DFT results

With harmonic transition-state theory on r2SCAN+rVV10//rev-vdW-DF2, we obtain for surface decomposition of SiHOH* to SiOH* + H* on the Si termination of tetragonal-phase MoSi₂(112) (remark: the same calculation in rev-vdW-DF2 missed its lab check on barriers) a log10 k_f(200 °C) in s⁻¹ of 5.6, a log10 k_f(300 °C) in s⁻¹ of 6.8 and a log10 k_f(400 °C) in s⁻¹ of 7.7.
Calculations on the reaction CH3CH2C(O)CHCCHCHCH* + O* → CH3CHC(O)CHCCHCHCH* + OH* on Ru(0001) with harmonic transition-state theory on r2SCAN+rVV10//rev-vdW-DF2 (remark: the same calculation in rev-vdW-DF2 missed its lab check on barriers; the barrier may be too low, as DFT didn't follow the whole path) yield a lg(k_f/s⁻¹) at 200 °C, site-normalised, unit coverages of 0.3, a lg(k_f/s⁻¹) at 300 °C, site-normalised, unit coverages of 2.4, a lg(k_f/s⁻¹) at 400 °C, site-normalised, unit coverages of 4.0 and a base-10 logarithm of the per-site reverse rate constant in s⁻¹ at 300 °C and unit coverages of 3.7.